gas-phase reaction SiH3N(C(CH3)(NCH(CH3)2))(CH(CH3)2) → SiH3N(C(CH3)(NCH(CH3)2))(CHCH3) + CH3
functional: rev-vdW-DF2//PBE0-D3(BJ)
remark: not checked against measurements
molar enthalpy of reaction at 298 K: 295.3 kJ mol⁻¹

MoO$_2$Cl$_2$* dissociation into MoOCl$_2$* and O* on the Si-terminated (112) surface of tetragonal MoSi$_2$ with 8.1 preadsorbed Cl atoms per nm², cell cross-section 1.24 nm^2
functional: optB88-vdW//rev-vdW-DF2
remark: the same calculation in rev-vdW-DF2 missed its lab check on clean surfaces' barriers; the surface itself rearranges; the layer rearranges into a higher form than its reference, and a lower one may exist; it may split as it lands; the layer has a lower arrangement that the search missed; may include a further rebuilding of the surface
energy barrier for the surface reaction from the adsorbed initial state: 0.38 eV

clean (001) surface of C54-type TiSi$_2$, reaction MoCl5 → MoCl3* + Cl* + Cl* (in which further bonds part too), simulation cell cross-section 1.57 nm²
functional: r2SCAN+rVV10
remark: this method missed its lab check on barriers; other bonds change too; the slab has a lower form
reaction barrier from the adsorbed state: 0.23 eV
energy of the transition state with respect to the separated reactants: -7.25 eV

a-SiO$_2$ with an OH site density of 4.1 sites/nm², bis(ethylcyclopentadienyl)ruthenium adsorbed on a full inhibitor layer of butanoic acid (bound by nPrCOOH + OH* → C4H7O2* + H2O; 3.4 per nm²), less one molecule per cell,, simulation cell cross-section 1.45 nm²
functional: transition-state theory on ωB97M-V//r2SCAN+rVV10
remark: not checked against measurements; one patch of a glass that a learned potential made; the slab has a lower form; with estimated vibrations
Arrhenius activation energy for molecular desorption (250 °C): 0.80 eV
log10 of the molecular desorption rate constant in s⁻¹ at 150 °C: 8.7
log10 of the molecular desorption rate constant in s⁻¹ at 250 °C: 10.5
log10 of the molecular desorption rate constant in s⁻¹ at 350 °C: 11.8

*CH$_3$OH + *Cl → *CH$_3$O + *HCl on Rh(211)
functional: RPBE//rev-vdW-DF2
remark: freeing the products takes more than this barrier; only an estimate, as no saddle converged; a reactant or product has no intact minimum
transition-state energy relative to the separately adsorbed reactants: 1.28 eV

bare tetragonal W2N(001), of the β-Mo2N type, aniline adsorbed, simulation cell cross-section 1.46 nm²
functional: r2SCAN+rVV10
remark: not checked against measurements; the slab has a lower form
molecular adsorption energy, E(surface + molecule) − E(surface) − E(molecule): -3.53 eV

Si-site Ti at the (110) twin boundary in NiSi (MnP structure type), solute concentration at the boundary of 1 atom/0.68 nm²
functional: r2SCAN
remark: not checked against measurements
solute segregation energy to the energetically preferred site from a substitutional site in bulk NiSi (negative if bound): -0.95 eV

cubic Si (space group Fd$\bar{3}$m), Si PKA, primary knock-on atom with 4 bonds to Si, directed along [-1 -0.48 0.9], 16° from head-on with a bonded neighbor, aimed 0.7 Å wide of the Si atom 2.3 Å ahead, 144-atom system at 0 K
functional: r2SCAN molecular dynamics
remark: not checked against measurements; may be too low, as the damage wasn't relaxed; from the kinematics of one head-on collision with a free atom
threshold H ion energy for any lasting displacement damage: 102 eV
threshold He ion energy for any lasting displacement damage: 31.4 eV
threshold B ion energy for any lasting displacement damage: 17.1 eV
threshold F ion energy for any lasting displacement damage: 14.2 eV
threshold Ar ion energy for any lasting displacement damage: 14.1 eV
threshold As ion energy for any lasting displacement damage: 17.3 eV